First-principles data

According to r2SCAN, polar orthorhombic (Pca21) ZrO2 with Tm on 6.25% of the cation sites and compensating vacancies on 1.56% of the O sites (stress-free, one quasi-random Zr30Tm2O63 cell, single domain, axis 1 the long one and 3 along the polarization as counted from fluorite) (remark: not checked against measurements) has an e33 of -1.27 C/m2, an e31 of -1.49 C/m2, an e32 of -1.72 C/m2, an e15 of -0.22 C/m2 and an e24 of 0.71 C/m2.
According to LDA, o-ZrO2 (Pca21) with 6.25 cation % Al filled layer by layer into adjacent cation planes stacked along [001] and compensating vacancies at 1.56% of the O positions (fully relaxed Zr30Al2O63 supercell, single-domain, x_1 along the long axis and x_3 along P, with P referenced to fluorite) (remark: not checked against measurements) has an e33 of -1.56 C/m2, an e31 of -1.19 C/m2, an e32 of -1.58 C/m2, an e15 of -0.14 C/m2 and an e24 of 0.81 C/m2.
According to LDA, Mg,Ta-codoped polar orthorhombic HfO2 (Pca2₁) with 3.12% Mg and 6.25% Ta on the cation sites (σ = 0, Hf29Ta2MgO64 SQS (one configuration), monodomain, direction 1 = longest axis, direction 3 = +P defined from the fluorite structure) (remark: not checked against measurements) has an e33 of -1.47 C/m2, an e31 of -1.37 C/m2, an e32 of -1.37 C/m2, an e15 of -0.18 C/m2 and an e24 of 0.70 C/m2.
According to LDA, Mg,W-codoped polar orthorhombic Hf0.5Zr0.5O2 (Pca2₁) with 6.25% Mg and 6.25% W on the cation sites (σ = 0, Hf14Zr14Mg2W2O64 SQS (one configuration), monodomain, direction 1 = longest axis, direction 3 = +P defined from the fluorite structure) (remark: not checked against measurements) has an e33 of -1.63 C/m2, an e31 of -1.58 C/m2, an e32 of -1.47 C/m2, an e15 of -0.23 C/m2 and an e24 of 0.74 C/m2.